Task: estimate the ωB97M-V/SMD//B3LYP-D4 result for H3PO4 attack on an In(OH)2(H2O)-OIn(OH)2(H2O) cluster representing In2O3 with In–O bond rupture in aqueous medium (extra explicit waters: 3, etchant: 1 M, path: new group binds to the metal first) (remark: this method missed its lab check; in ωB97M-V/SMD it lies below a neighboring minimum, so is no barrier from that side; includes the metal's uptake of water; the metal may hold too few waters; forms with a further bridge, which can be much lower, were left out).
Answer: ΔG‡(TS2, H transfer) measured from the separated reactants at 25 °C -84.4 kJ mol⁻¹

Task: estimate the ωB97M-V/SMD//B3LYP-D4 result for HF2⁻ attack on a SiH2(GeH3)-GeH3 cluster representing SiGe with Si–Ge bond rupture in aqueous medium (with 3 extra explicit water molecules and 1 M etchant, via an associative route) (remark: this method missed its lab check; no saddle was found, so a constrained structure stands in for it).
Answer: Gibbs free energy of TS2 (Si–Ge bond cleavage) relative to the separated reactants at 25 °C 75.4 kJ mol⁻¹

Task: estimate the ωB97M-V/SMD//B3LYP-D4 result for wet-chemical oxidation of the Ge-H bond in GeF3-H with an aqueous H2O2 solution (microsolvated by 3 additional H2O, c(etchant) = 1 mol/L, oxidation in multiple steps) (remark: this method missed its lab check; in ωB97M-V/SMD it lies below a neighboring minimum, so is no barrier from that side).
Answer: ΔG‡(TS2, H transfer) measured from the separated reactants at 25 °C 33.7 kJ mol⁻¹

Q: What does r²SCAN-D4/SMD//B3LYP-D4 give for Si-N acid hydrolysis of Si(OSiH3)(NH2)2-NHSiH3 (SiON cluster model) by H3O⁺(aq) (with 3 extra explicit water molecules and 1 M etchant, via an associative route) (remark: this method missed its lab check; in ωB97M-V/SMD it lies below a neighboring minimum, so is no barrier from that side)?
A: The ΔG‡(TS2, H transfer) measured from the separated reactants at 25 °C is -12.4 kJ mol⁻¹ and the Gibbs free energy of TS3 (2 H transfers) relative to the separated reactants at 25 °C is -17.0 kJ mol⁻¹.

Task: estimate the ωB97M-V/SMD//B3LYP-D4 result for the aqueous cleavage of the Ge-Si bond of Ge(SiH3)(OH)2-SiH3 (a cluster model of SiGe) by HCl (3 further explicit waters, etchant at 1 mol/L, its parts already together, direct path with no adduct) (remark: this method missed its lab check; in ωB97M-V/SMD it lies below a neighboring minimum, so is no barrier from that side).
Answer: TS2 free energy vs. free reactants (2 H transfers, 25 °C) 132.4 kJ mol⁻¹

Q: What does ωB97M-V/SMD//B3LYP-D4 give for the oxidation of the silicon model compound SiH(SiH3)2–H at the Si–H bond with HO2⁻ in water (1 further explicit water, etchant at 1 mol/L, multistep oxidation) (remark: this method missed its lab check; probably too high, as this functional overestimates saddles with a long O-O bond; with so few waters the separated reactants lie too high, so the etchant seems too reactive)?
A: The free energy of the second transition state (formation of the H-O bond with cleavage of the Si-H and O-O bonds) with respect to the isolated reactants at 25 °C is 72.4 kJ mol⁻¹.

Task: estimate the r²SCAN-D4/SMD//B3LYP-D4 result for the aqueous cleavage of the B-O bond of B(OH)2-OSi(OH)3 (a cluster model of borosilicate glass) by acetic acid (with 3 extra explicit water molecules and 1 M etchant, via an associative route) (remark: this method missed its lab check; in ωB97M-V/SMD it lies below a neighboring minimum, so is no barrier from that side).
Answer: ΔG‡(TS2, H transfer) measured from the separated reactants at 25 °C 42.6 kJ mol⁻¹

Q: What does PBE0-D3(BJ)/SMD//B3LYP-D4 give for attack of H2O2 on the oxidized niobium nitride surface model NbO(OH)2-NHNbO(OH)2 in water that cleaves Nb–N and leaves O–O intact (extra explicit waters: 3, etchant: 1 M, path: new group binds to the metal first) (remark: this method missed its lab check; in ωB97M-V/SMD it lies below a neighboring minimum, so is no barrier from that side; includes the metal's uptake of water; the metal may hold too few waters; forms with a further bridge, which can be much lower, were left out)?
A: The ΔG‡(TS2, H transfer) measured from the separated reactants at 25 °C is -39.0 kJ mol⁻¹.

Q: What does r²SCAN-D4/SMD//B3LYP-D4 give for the reaction in water in which HF, acting with H3PO4, cleaves the Si–O bond of a Si(OSiH3)3-OH cluster used to model SiO2 (3 additional explicit water molecules, 1 M preassociated etchant, associative pathway) (remark: this method missed its lab check; in ωB97M-V/SMD it lies below a neighboring minimum, so is no barrier from that side)?
A: The ΔG‡(TS2, H transfer) measured from the separated reactants at 25 °C is 29.3 kJ mol⁻¹ and the Gibbs free energy of TS3 (2 H transfers) relative to the separated reactants at 25 °C is 27.6 kJ mol⁻¹.

Task: estimate the PBE0-D3(BJ)/SMD//B3LYP-D4 result for the Ga-P hydrolysis step in acidic wet etching of GaP (modeled by the Ga(OH)2(H2O)-PH2 cluster) with aqueous H3O⁺ (hydrolytic pathway, 1 M etchant, 3 added explicit waters) (remark: this method missed its lab check; in ωB97M-V/SMD it lies below a neighboring minimum, so is no barrier from that side; includes the metal's uptake of water; the metal may hold too few waters).
Answer: Gibbs free energy of TS2 (Ga–P bond cleavage) relative to the separated reactants at 25 °C 0.5 kJ mol⁻¹

Q: What does LC-ωPBE-D3(BJ)/SMD//B3LYP-D4 give for the aqueous cleavage of the Si-N bond of Si(NH2)3-NH2 (a cluster model of silicon nitride) by HF with acetic acid (3 further explicit waters, etchant at 1 mol/L, its parts already together, associative path) (remark: this method missed its lab check; in ωB97M-V/SMD it lies below a neighboring minimum, so is no barrier from that side)?
A: The ΔG‡(TS2, H transfer) measured from the separated reactants at 25 °C is -59.3 kJ mol⁻¹, the ΔG(TS3, Si–O formation) vs. separated reactants at 25 °C is -44.7 kJ mol⁻¹ and the ΔG_TS4 relative to the sum of the isolated reactants (H transfer, T = 25 °C) is -58.2 kJ mol⁻¹.

Q: What does ωB97M-V/C-PCM//B3LYP-D4 give for the aqueous cleavage of the B-O bond of B(OH)2-OSi(OH)3 (a cluster model of borosilicate glass) by HF with acetic acid (3 additional explicit water molecules, 1 M preassociated etchant, associative pathway) (remark: this method missed its lab check; in ωB97M-V/SMD it lies below a neighboring minimum, so is no barrier from that side)?
A: The ΔG‡(TS2, H transfer) measured from the separated reactants at 25 °C is 26.3 kJ mol⁻¹.

Task: estimate the PBE0-D3(BJ)/SMD//B3LYP-D4 result for SiH(GeH3)F-H + OH⁻ (aqueous Si-H cleavage, SiGe cluster model) (with 3 extra explicit water molecules and 1 M etchant, via an associative route) (remark: this method missed its lab check; no saddle was found, so a constrained structure stands in for it).
Answer: Gibbs free energy of TS2 (Si–H bond cleavage) relative to the separated reactants at 25 °C 29.6 kJ mol⁻¹

Task: estimate the ωB97M-V/C-PCM//B3LYP-D4 result for HF attack on a Si(OSiH3)(OH)2-OSiH3 cluster representing SiO2 with Si–O bond rupture in aqueous medium (with 3 extra explicit water molecules and 1 M etchant, via an associative route) (remark: this method missed its lab check; in ωB97M-V/SMD it lies below a neighboring minimum, so is no barrier from that side).
Answer: ΔG‡(TS2, H transfer) measured from the separated reactants at 25 °C 46.4 kJ mol⁻¹

Q: What does ωB97M-V/SMD//B3LYP-D4 give for Si-N cleavage in SiH3-NHSiH3 (cluster model of H-rich nitride or polysilazane, etchant: HF2⁻, solvent: water) (with 3 extra explicit water molecules and 1 M etchant, via an associative route) (remark: this method missed its lab check; no saddle was found, so a constrained structure stands in for it)?
A: The Gibbs free energy of TS2 (Si–N bond cleavage) relative to the separated reactants at 25 °C is 3.0 kJ mol⁻¹.

Q: What does ωB97M-V/C-PCM//B3LYP-D4 give for the breaking of the zinc–oxygen bond by aqueous H2PO4⁻ in the Zn(OH)(H2O)2–OZn(OH)(H2O)2 cluster model of indium, gallium, zinc or tin oxide (for example IGZO or ITO) (extra explicit waters: 3, etchant: 1 M, path: new group binds to the metal first) (remark: this method missed its lab check; no saddle was found, so a constrained structure stands in for it; includes the metal's uptake of water; the metal may hold too few waters; forms with a further bridge, which can be much lower, were left out)?
A: The ΔG of TS2 vs. separated reactants (Zn–O formation, 25 °C) is -11.6 kJ mol⁻¹.